{"compound": "Na2Mg2BiAs", "space_group": "P4mm", "method": "r²SCAN shifted to the HSE06 gap with spin–orbit coupling", "calculated absorption edge offset above Eg [eV]": 0.50, "photon energy at which the direct absorption coefficient reaches 10 μm⁻¹ [eV]": 2.17, "α_dir(589 nm) [per μm]": 8.7, "photovoltaic efficiency limit of a 0.5 μm film from direct optical transitions [%]": 11.3}
{"compound": "Cs2Gd6N2Te7", "space_group": "C2/m", "method": "r²SCAN+rVV10", "principal component of the electric field gradient at the cesium site [×10²¹ V/m²]": 6.41, "(Vxx − Vyy)/Vzz at the Cs site": 0.35, "absolute value of eQV_zz/h at the cesium nucleus [MHz]": 0.531, "highest Cs NQR frequency [MHz]": 0.112, "principal component of the electric field gradient at the nitrogen site [×10²¹ V/m²]": 1.61, "(Vxx − Vyy)/Vzz at the N site": 0.97}
{"compound": "LiTl2SrI5", "space_group": "Cmc21", "method": "r²SCAN+rVV10", "absolute value of eQV_zz/h at the strontium nucleus [MHz]": 8.59, "highest Sr NQR frequency [MHz]": 1.34}
{"compound": "Ba3CrPu2O9", "space_group": "P3m1", "method": "r²SCAN+U", "net spin moment [μB/atom]": 0.27}
{"compound": "TlAg2MnBr6", "space_group": "R3", "method": "r²SCAN+U+rVV10", "net spin moment [μB/atom]": 0.00}
{"compound": "PdPt3In4", "space_group": "R3", "method": "DFT-r2SCAN", "real part of the dielectric function at 633 nm": -6.0, "imaginary part of the dielectric function at 633 nm": 25}
{"compound": "SrPt3", "space_group": "R-3m", "method": "DFT-r2SCAN", "absorption cross section per particle volume (C_abs/V) for a small sphere immersed in water, 400 to 700 nm [μm²/μm³]": 18, "absorption cross section per particle volume (C_abs/V) for a small sphere immersed in water, 700 to 1350 nm [μm²/μm³]": 4.0}
{"compound": "CsLi2UBr6", "space_group": "C2/c", "method": "r²SCAN+U", "net spin moment [μB/atom]": 0.30}
{"compound": "Cm2Br5", "space_group": "P2_1/m", "method": "r²SCAN+rVV10", "number of electrons in occupied 6d states per curium atom": 2.0, "number of electrons in occupied 5f states per curium atom": 7.1, "centre of the filled Cm 5f band with respect to the valence band maximum [eV]": -4.59, "4p-projected electron count per Br site in the occupied bands": 5.3, "occupied Br 4p band center relative to the valence band maximum [eV]": -4.56}
{"compound": "Ca2PdGa3", "space_group": "P6_3/mmc", "method": "DFT-r2SCAN", "dNN(Pd–Ga) [Å]": 2.70, "dNN(Ca–Ga) [Å]": 3.15}
{"compound": "MnPt12Ga3", "space_group": "P4/mmm", "method": "DFT-r2SCAN", "3d-projected electron count per Mn site in the occupied bands": 5.5, "occupied Mn 3d band center relative to the Fermi level [eV]": -2.86, "5d-projected electron count per Pt site in the occupied bands": 8.9, "occupied Pt 5d band center relative to the Fermi level [eV]": -3.48, "4s-projected electron count per Ga site in the occupied bands": 1.3, "occupied Ga 4s band center relative to the Fermi level [eV]": -6.88}
{"compound": "Pd2TiAl", "space_group": "P4/mmm", "method": "DFT-r2SCAN", "average titanium spin moment with its induced spin polarisation included [μB]": 0.96}
{"compound": "shandite-type Rh3Sn2S2", "method": "DFT-r2SCAN", "C11 [GPa]": 182, "C12 [GPa]": 87.7, "C13 [GPa]": 76.1, "C33 [GPa]": 220, "C44 [GPa]": 59.1, "C14 [GPa]": -5.9}
{"compound": "Zr3TaGa2", "space_group": "Fmm2", "method": "DFT-r2SCAN", "mean atomic volume [Å^3/atom]": 19.3}
{"compound": "Ce3PtIn11", "space_group": "P4/mmm", "method": "DFT-r2SCAN", "mean atomic volume [Å^3/atom]": 25.1}
{"compound": "BaMgZn2Si2", "space_group": "P-3m1", "method": "DFT-r2SCAN", "Bader volume averaged over Ba sites [Å3]": 27.6, "Bader volume averaged over Mg sites [Å3]": 6.3, "Bader volume averaged over Zn sites [Å3]": 19.2, "Bader volume averaged over Si sites [Å3]": 27.7}
{"compound": "CuHfZrS4", "space_group": "Imma", "method": "DFT-r2SCAN", "N(EF) with SOC [per eV per atom]": 0.38, "cohesion energy calculated with SO coupling [eV atom⁻¹]": 5.42}
{"compound": "ScNbC2", "space_group": "P6_3/mmc", "method": "DFT-r2SCAN", "unscreened Drude plasma energy [eV]": 3.43, "lowest of the three principal unscreened plasma energies [eV]": 3.10, "lowest plasmon excitation energy [eV]": 2.87, "optical transparency window width ΔE above the plasmon [eV]": 0.00, "localised surface plasmon Q factor (−ε1/ε2) for 633 nm light": 0.12, "solar-weighted absorptance of an optically thick sample [%]": 49}
{"compound": "Ba2Pb(OH)6", "space_group": "R-3", "method": "r²SCAN+rVV10", "Bader volume averaged over Ba sites [Å3]": 24.3, "Bader volume averaged over Pb sites [Å3]": 21.7, "Bader volume averaged over O sites [Å3]": 16.5, "Bader volume averaged over H sites [Å3]": 1.9}
{"compound": "HfPtZn11", "space_group": "C2/m", "method": "DFT-r2SCAN", "formation energy per atom [eV atom⁻¹]": -0.21}
{"compound": "Zr6MnFe", "space_group": "Amm2", "method": "DFT-r2SCAN", "principal component of the electric field gradient at the manganese site [×10²¹ V/m²]": 5.24, "(Vxx − Vyy)/Vzz at the Mn site": 0.23, "absolute value of eQV_zz/h at the manganese nucleus [MHz]": 41.9, "highest Mn NQR frequency [MHz]": 12.4, "principal component of the electric field gradient at the iron site [×10²¹ V/m²]": 4.37, "(Vxx − Vyy)/Vzz at the Fe site": 0.06}
{"compound": "Rb2Pd2Hg", "space_group": "R-3m", "method": "r²SCAN+rVV10", "real part of the dielectric function at 633 nm": -2.0, "imaginary part of the dielectric function at 633 nm": 3.7}
{"compound": "Mg2Zn15Al2", "space_group": "R-3m", "method": "DFT-r2SCAN", "ρλ along the worst axis [×10⁻¹⁶ Ω m²]": 15.2}
{"compound": "MnB2", "space_group": "Immm", "method": "DFT-r2SCAN", "lightness (L*)": 75, "CIE a*": -2, "color parameter b*": 2, "metric chroma C*ab": 3}